With rev-vdW-DF2//r2SCAN+rVV10, we obtain for initially clean Si(100)-p(2×2) with buckled dimers after adsorption of 5.1 H atoms per nm² (1.18 nm² cell) (remark: r2SCAN+rVV10 missed its lab check on level shifts) a shift of the vacuum level from the unmodified surface (against the potential deep in the slab) of -0.24 eV.
Calculations on aminated monoclinic HfO2(001), with 3.8 bridging NH2 and 3.8 bridging OH per nm², after adsorbing 7.6 HCl per nm² (1.05 nm² cell) with RPBE//r2SCAN+rVV10 (remark: a rebuilt layer, which a real surface needn't reach; the starting surface has a lower form) yield a shift of the vacuum level from the unmodified surface (against the potential deep in the slab) of 0.53 eV.